DFT results

compound; symmetry; system; method; remark; ΔEf [eV]
ordered W₀.₅Mo₀.₅Se₂; R3m, rhombohedral; neutral selenium vacancy defect (Vac(Se)) (site 1 of 4), 24-site supercell, all Δμ = 0 relative to the elemental phases; DFT-HSE06; doubtful: it includes the strain energy of another functional's geometry; 3.24
WRh₅; Amm2, orthorhombic; neutral rhodium vacancy defect (Vac(Rh)) (site 5 of 5), W-rich case, periodic cell with 36 atoms; DFT-PBEsol; -; 2.32
TiTa3Nb2C3; P3m1; neutral Ta-on-Nb antisite (site 1 of 2), 36-atom cell, from the pure elements; rMS-RPBEl; doubtful: it includes the strain energy of another functional's geometry; -0.11
TiMo2GaC2; P63/mmc; neutral Ga-on-Ti antisite, 48-atom cell, from the pure elements; DFT-r2SCAN; -; 5.42
MgLu₂TiO₆; P2₁/c, monoclinic; neutral titanium vacancy defect (Vac(Ti)), 40-site supercell, all Δμ = 0 relative to the elemental phases; DFT-HSE06; doubtful: it includes the strain energy of another functional's geometry; 16.69
Sc2Te3; P-1; neutral Te vacancy (site 1 of 6), 40-atom cell, Sc-rich; DFT (LDA); doubtful: it includes the strain energy of another functional's geometry; 1.23
Cs₂BiF₆; P3̄m1, trigonal; neutral fluorine self-interstitial (Fᵢ), 27-site supercell, all Δμ = 0 relative to the elemental phases; DFT-HSE06; doubtful: it includes the strain energy of another functional's geometry; -2.16
Ti₃VGe₄Si₄; C2, monoclinic; neutral antisite silicon on the germanium sublattice (Si(Ge)) (next to 3 Ge, 2 Si, 2 Ti and 3 V), 36-site supercell, all Δμ = 0 relative to the elemental phases; DFT-HSE06; doubtful: it includes the strain energy of another functional's geometry; -0.26
Sn₄Bi₂P; R3̄m, rhombohedral; neutral tin self-interstitial (Snᵢ), 28-site supercell, all Δμ = 0 relative to the elemental phases; DFT-PBEsol; doubtful; 0.90
Sb₁₀Se₃; R3̄m, rhombohedral; neutral antimony vacancy defect (Vac(Sb)) (site 2 of 5), Sb-rich case, periodic cell with 52 atoms; vdW-DF-cx; doubtful: it includes the strain energy of another functional's geometry; 1.42
Sc₄AuSe₃; P2/c, monoclinic; neutral hydrogen interstitial (Hᵢ), 32-site supercell, all Δμ = 0 relative to the elemental phases; DFT-PBEsol; -; 0.01
Y₃AgIn₅; P31m, trigonal; neutral indium vacancy defect (Vac(In)) (12-fold site), 27-site supercell, all Δμ = 0 relative to the elemental phases; PET-MAD-S 1.6 (machine-learned potential); -; 1.49